Calculations on ordered Mg0.5Zn0.5O(110) (space group P4/mmm, tetragonal) (t_film = 4.3 Å) with PBE0@PBE yield an electron affinity χ of 2.84 eV.

Calculations on a Ga-on-Si substitution in CePd2Si2 (space group I4/mmm, tetragonal) (doped at 1 in 10, biaxially strained by -1.6% in the (001) plane) with SevenNet-l3i5 (machine-learned potential) yield a ΔE_sub of 0.47 eV.

Calculations on a sheet of Sn2Pt2S7Se (space group Cm) (2 layers) with r2SCAN+D3(BJ) (remark: doubtful) yield an electron affinity χ of 5.05 eV.

Calculations on In2AlGaS2Se2 (space group Pm, monoclinic) with PBE+D3(BJ) yield an atomic volume of 25.2 Å³ per atom.

With r2SCAN, we obtain for Al2CS (space group R3m, rhombohedral) a calculated minimum direct band gap of 2.163 eV.

With vdW-DF, we obtain for Cd6Te2S3Se (space group Cm, monoclinic) an atomic volume of 31.9 Å³ per atom.

With r2SCAN+rVV10, we obtain for SnGe2SiO8 (space group Pm, monoclinic) an electron band mass of 0.28 m_e.

Calculations on neutral antisite In on the Ga sublattice in ordered In0.75Ga0.25N (space group P6_3mc, hexagonal) (pure-element reservoirs, 32-atom supercell) with MACE-MPA-0 (machine-learned potential) yield an E_form of 1.26 eV.

Calculations on Co2ZrSi2(100) (space group I4/mmm, tetragonal) (t_film = 5.6 Å) with PBEsol yield a γ_surf of 2.87 J m⁻².

With r2SCAN, we obtain for a slab model of the (111) surface of TiPt3 (ca. 9 Å thick) a work function φ of 5.30 eV.

Calculations on a neutral missing Si atom (site 4 of 6) in Si6C5Ge (space group P1, triclinic) (36-atom supercell) with PBE yield an electronic DOS in a window of about ±0.4 eV centered on the Fermi energy of 0.182 states/eV per atom.

With GFN1-xTB (tight binding), we obtain for Ti5C2N3 (space group C2/m) a K0 of 250 GPa.

Calculations on a neutral missing W atom in WMoSe3Te (space group P3m1, trigonal) (24-atom supercell) with PBEsol yield a net spin magnetization integrated over the cell of 0.000 Bohr magnetons and a maximum local spin moment of 0.000 Bohr magnetons.

With SevenNet-l3i5 (machine-learned potential), we obtain for ordered InP0.2As0.8 (space group R3m, rhombohedral) an elastic stiffness constant C44 of 20.99 GPa, a Poisson's ratio νH in the Hill approximation of 0.298, a hardness (Vickers, empirical estimate) of 3.517 GPa, a longitudinal sound velocity vl (polycrystalline) of 3.951 km/s, a shear sound speed (polycrystalline) of 2.121 km/s and an elastic-constant Debye temperature TD of 229.4 K.

Calculations on K3GaP2(110) (space group C2/c, monoclinic) (t_film = 14.6 Å) with optB88-vdW (remark: doubtful: it includes the strain energy of another functional's geometry) yield a γ_surf of 0.29 J m⁻².

With PBE, we obtain for Ce substituting for Si (6-fold site) in Si3N4 (space group I41/amd) (1 in 12) a calculated widest band gap in the vicinity of the Fermi level of 1.690 eV and a calculated HOMO-LUMO gap of 1.690 eV. In experiments on undoped Si3N4 (amorphous), the band gap is 5.0 eV (stoichiometric).